{"compound": "non-crystalline Ga₂O₃", "system": "Ga atom (with a share of the trapped electrons; neighbours O at 1.90 and 1.95 Å; H at 1.68 Å; nearest metal Ga at 2.47 Å; 1.2 Å from the defect) at an O vacancy holding one H (charge -1; as H on metal; the missing O was bonded to 4 Ga; nearest metals Ga at 1.2 Å, Ga at 1.5 Å, Ga at 3.2 Å, Ga at 3.4 Å and Ga at 3.4 Å)", "method": "HSE06 ΔSCF on r2SCAN geometries", "remark": "not checked against measurements; a learned potential made the glass; metals trap two of the electrons, and in HSE06 such forms are almost never as stable as charge +1; without the cell's charged background, about 0.2 eV higher per unit of positive charge", "Ga 2p core-level binding energy shift relative to the Ga average in the defect-free film [eV]": -0.02}
{"compound": "amorphous InGaZnO4 of low density (4.75 g/cm³)", "system": "Ga atom (neighbours O at 1.79, 1.82, 1.83 and 1.96 Å; nearest metal Zn at 3.17 Å; 2.59 Å from the defect) at interstitial H (charge +1; as a hydroxyl; nearest metals Zn at 2.5 Å, In at 2.6 Å, Ga at 2.6 Å, Zn at 2.6 Å and Zn at 2.8 Å)", "method": "HSE06 ΔSCF on r2SCAN geometries", "remark": "not checked against measurements; a learned potential made the glass; includes a lasting rearrangement of the glass; without the cell's charged background, about 0.2 eV higher per unit of positive charge", "Ga 2p core-level binding energy shift relative to the Ga average in the defect-free film [eV]": -0.11}
{"compound": "amorphous In-Ga-Zn oxide (In:Ga:Zn = 1:3:2)", "system": "Ga atom (with a share of the trapped electrons; neighbours O at 1.90, 1.91 and 1.96 Å; nearest metal Zn at 2.43 Å; 1.75 Å from the defect) at an O vacancy holding one H (charge -1; as H on metal; the missing O was bonded to 2 Ga and 1 Zn; nearest metals Zn at 1.2 Å, Ga at 1.8 Å, Ga at 2.2 Å, Zn at 3.1 Å and Zn at 3.6 Å)", "method": "HSE06 ΔSCF on r2SCAN geometries", "remark": "not checked against measurements; a learned potential made the glass; metals trap two of the electrons, and in HSE06 such forms are almost never as stable as charge +1; includes a lasting rearrangement of the glass; without the cell's charged background, about 0.2 eV higher per unit of positive charge", "Ga 2p core-level binding energy shift relative to the Ga average in the defect-free film [eV]": -0.51}
{"compound": "amorphous 2:1:2 indium-gallium-zinc oxide", "system": "Ga atom (with a share of the trapped electrons; neighbours O at 1.86, 1.87 and 1.96 Å; nearest metal Zn at 2.47 Å; 4.33 Å from the defect) at an O vacancy holding one H (charge -1; as H on metal; the missing O was bonded to 2 In and 2 Zn; nearest metals Zn at 2.0 Å, In at 2.1 Å, In at 2.3 Å, Zn at 2.4 Å and Ga at 2.7 Å)", "method": "HSE06 ΔSCF on r2SCAN geometries", "remark": "not checked against measurements; a learned potential made the glass; it may ionize in a larger cell; metals trap two of the electrons, and in HSE06 such forms are almost never as stable as charge +1; without the cell's charged background, about 0.2 eV higher per unit of positive charge", "Ga 2p core-level binding energy shift relative to the Ga average in the defect-free film [eV]": -0.65}
{"compound": "α-Al₂O₃", "system": "Ga–O complex (Ga_{Al}–Oᵢ), charge 0, atom: Ga with 6 O at 1.87 to 2.11 Å, part of the defect", "method": "PBEsol ΔSCF on r2SCAN geometries", "remark": "such values missed their lab check, which had only other elements", "Ga 2p core-level binding energy shift relative to substitutional Ga on the Al site in charge state 0 [eV]": 0.14}
{"compound": "amorphous 1:2:1 indium-gallium-zinc oxide", "system": "Ga atom (with a share of the trapped electrons; neighbours O at 1.92, 1.93 and 1.96 Å; nearest metal Ga at 2.58 Å; 1.51 Å from the defect) at an O vacancy (charge 0; the missing O was bonded to 2 Ga and 1 Zn; nearest metals Ga at 1.5 Å, Ga at 1.6 Å, Zn at 2.1 Å, Zn at 3.4 Å and Ga at 3.5 Å)", "method": "r2SCAN ΔSCF", "remark": "not checked against measurements; a learned potential made the glass", "Ga 2p core-level binding energy shift relative to the Ga average in the defect-free film [eV]": 0.02}
{"compound": "amorphous 2:1:1 indium-gallium-zinc oxide", "system": "Ga atom (with a share of the trapped electrons; neighbours O at 1.81, 1.85 and 1.93 Å; nearest metal In at 2.67 Å; 1.91 Å from the defect) at an O vacancy (charge 0; the missing O was bonded to 3 In and 1 Ga; nearest metals In at 1.8 Å, Ga at 1.9 Å, In at 2.6 Å, In at 3.4 Å and In at 3.6 Å)", "method": "HSE06 ΔSCF on r2SCAN geometries", "remark": "not checked against measurements; a learned potential made the glass", "Ga 2p core-level binding energy shift relative to the Ga average in the defect-free film [eV]": -0.59}
{"compound": "amorphous HfO2 on amorphous In3GaZn2O8", "system": "Ga atom (bonded to 5 O at 1.88 to 1.96 Å; 3.5 Å into the amorphous In3GaZn2O8 from the interface) in a stack", "method": "r2SCAN ΔSCF on HSE06 geometries", "remark": "atoms' shifts narrowly missed their lab check; one small model of the interface", "Ga 2p XPS peak shift towards higher binding energy from the average position inside the amorphous In₃GaZn₂O₈ [eV]": 0.19}
{"compound": "Al₂O₃ film on the As-terminated GaAs(001) substrate", "system": "Ga atom (bonded to 4 As at 2.45 to 2.46 Å; 8.2 Å into the GaAs from the interface) in a stack", "method": "r2SCAN ΔSCF on HSE06 geometries", "remark": "atoms' shifts narrowly missed their lab check; one small model of the interface", "Ga 2p core-level shift with respect to the mean binding energy in the GaAs interior [eV]": 0.01}
{"compound": "amorphous Ga-Zn oxide (Ga:Zn = 1:1)", "system": "Ga atom (with a share of the trapped electrons; neighbours O at 1.93, 1.94 and 1.95 Å; nearest metal Zn at 2.51 Å; 1.57 Å from the defect) at an O vacancy (charge 0; the missing O was bonded to 2 Ga and 1 Zn; nearest metals Zn at 1.6 Å, Ga at 1.6 Å, Ga at 2.7 Å, Zn at 3.7 Å and Ga at 3.7 Å)", "method": "r2SCAN ΔSCF", "remark": "not checked against measurements; a learned potential made the glass", "Ga 2p core-level binding energy shift relative to the Ga average in the defect-free film [eV]": -0.51}
{"compound": "zinc-blende GaAs", "space_group": "F-43m", "system": "interstitial N, charge +1, atom: Ga with 1 N at 1.87 Å and 2 As at 2.35 to 2.36 Å, 1.9 Å from the defect", "method": "r2SCAN ΔSCF", "remark": "such values missed their lab check, which had only other elements; one k-point can split like atoms by about 0.3 eV", "binding-energy shift of the Ga 2p photoemission peak from its position in the defect-free material [eV]": 0.57, "Ga 2p BE shift due to initial-state effects, relative to the perfect lattice [eV]": 0.48, "final-state contribution to the Ga 2p core-level shift relative to the perfect crystal [eV]": 0.09}
{"compound": "amorphous oxide of Ga and Zn in the atomic ratio 2:1", "system": "Ga atom (with a share of the trapped electrons; neighbours O at 1.90, 1.98, 2.01 and 2.11 Å; nearest metal Ga at 2.61 Å; 1.56 Å from the defect) at an O vacancy (charge 0; the missing O was bonded to 3 Ga; nearest metals Ga at 1.4 Å, Ga at 1.6 Å, Ga at 2.3 Å, Ga at 3.4 Å and Zn at 3.4 Å)", "method": "r2SCAN ΔSCF", "remark": "not checked against measurements; a learned potential made the glass", "Ga 2p core-level binding energy shift relative to the Ga average in the defect-free film [eV]": -0.31}
{"compound": "wurtzite GaN", "space_group": "P63mc", "system": "Li on Ga's site, charge -2, atom: Ga with 4 N at 1.88 to 1.98 Å, 3.1 Å from the defect", "method": "r2SCAN ΔSCF", "remark": "such values missed their lab check, which had only other elements", "binding-energy shift of the Ga 2p photoemission peak from its position in the defect-free material [eV]": -0.96, "Ga 2p BE shift due to initial-state effects, relative to the perfect lattice [eV]": -0.96, "final-state contribution to the Ga 2p core-level shift relative to the perfect crystal [eV]": 0.00}
{"compound": "amorphous oxide of In and Ga in the atomic ratio 1:1", "system": "Ga atom (neighbours O at 1.89, 1.89, 1.93 and 1.97 Å; H at 1.65 Å; nearest metal Ga at 3.00 Å; 1.65 Å from the defect) at interstitial H (charge -1; as H on metal; nearest metals Ga at 1.7 Å, Ga at 2.2 Å, In at 2.3 Å, In at 2.9 Å and Ga at 3.1 Å)", "method": "LAK ΔSCF on r2SCAN geometries", "remark": "not checked against measurements; a learned potential made the glass; usually not the lowest form at this charge; includes a lasting rearrangement of the glass; without the cell's charged background, about 0.2 eV higher per unit of positive charge", "Ga 2p core-level binding energy shift relative to the Ga average in the defect-free film [eV]": -0.63}
{"compound": "amorphous 1:4:1 indium-gallium-zinc oxide", "system": "Ga atom (neighbours O at 1.90, 1.90 and 1.91 Å; H at 1.56 Å; nearest metal Ga at 2.92 Å; 1.56 Å from the defect) at an O vacancy holding one H (charge -1; as H on metal; the missing O was bonded to 1 In and 2 Ga; nearest metals Ga at 1.4 Å, In at 1.9 Å, Ga at 2.1 Å, In at 3.4 Å and Ga at 3.5 Å)", "method": "r2SCAN ΔSCF", "remark": "not checked against measurements; a learned potential made the glass; metals trap two of the electrons, and in HSE06 such forms are almost never as stable as charge +1; without the cell's charged background, about 0.2 eV higher per unit of positive charge", "Ga 2p core-level binding energy shift relative to the Ga average in the defect-free film [eV]": -0.18}
{"compound": "bilayer of a-HfO₂ on top of a-InGaZn₄O₇", "system": "Ga atom (bonded to 3 O at 1.84 to 1.94 Å and 1 N at 1.86 Å; bonded to the added N; 0.2 Å into the amorphous HfO2 from the interface) at an O vacancy with 2 N in place of 2 O beside it (charge +2; 0.8 Å into the amorphous InGaZn4O7 from the interface) in a stack", "method": "HSE06 ΔSCF", "remark": "atoms' shifts narrowly missed their lab check; one small model of the interface; includes a wider rearrangement of the stack; atoms move off their sites", "Ga 2p core-level shift relative to the same atom in the defect-free structure [eV]": 0.09}